DFT results

| Compound | Symmetry | System | Functional | Remark | Isotropic hf interaction constant a of ⁶⁹Ga [MHz] | ⁶⁹Ga anisotropic hyperfine parameter b (A∥ = a + 2b) [MHz] |
|---|---|---|---|---|---|---|
| wurtzite GaN | P6_3mc | Mn_{Ga}-Al_{Ga} associate, charge 0, spin 2, about Cs symmetry, nucleus: Ga with 4 N at 1.94 to 1.95 Å, 3.2 Å from the atom with the most spin, mean of 2 alike | HSE06 | the isotropic part lacks core polarization | 16.4 | 1.24 |
| β-Ga2O3 | - | Mg_{Ga}-Be_{Ga} associate, charge -1, spin 1/2, on the Ga site with 4 O at a mean 1.84 Å and the Ga site with 6 O at a mean 2.00 Å, about C1 symmetry, nucleus: Ga with 4 O at 1.81 to 1.91 Å, 1.91 Å from the atom with the most spin | HSE06 | the isotropic part lacks core polarization | -80.5 | -1.37 |
| cubic GaP | - | Ge_{P}, charge 0, spin 1/2, about C1 symmetry, nucleus: Ga with 3 P at 2.36 to 2.37 Å and 1 Ge at 2.38 Å, 2.38 Å from the atom with the most spin | r2SCAN on HSE06 geometries | sensitive to the k-mesh; the isotropic part lacks core polarization; in a test radical the isotropic part was over 25% off the all-electron value | -33.7 | -0.92 |
| zinc-blende GaAs | F-43m | Ga on As's site next to a vacancy of As, charge 0, spin 1/2, about C1 symmetry, nucleus: Ga with 1 Ga at 2.41 Å and 3 As at 2.45 to 2.50 Å, 2.41 Å from the atom with the most spin | DD-PBE0 on HSE06 geometries | rough, as it's sensitive to the k-mesh; the isotropic part lacks core polarization | 40.2 | 4.54 |